V<sub>6</sub>NiPt [Pm-3, no. 200] | DFT (PBEsol) | polycrystalline Poisson's ratio ν (Hill average): 0.298 | longitudinal sound speed in the polycrystalline material: 6.409 km s⁻¹ | polycrystalline transverse sound velocity: 3.439 km s⁻¹ | elastic Debye temperature θ<sub>D</sub>: 487.8 K
Ir4BiSb3P4 [P1] | HSE06 hybrid DFT (remark: doubtful) | hole effective mass (harmonic mean over directions): 0.265 mₑ
double perovskite LiLa<sub>2</sub>TaO<sub>6</sub> | DD-r²SCANH | theoretical E<sub>gap</sub>: 6.5 eV
Ba2Ag2S2Se [C2/m], +3% biaxial strain in the (001) plane, other dimensions held | DFT (PBEsol) | lowest zone-center optical phonon frequency (negative if imaginary): 35.40 cm-1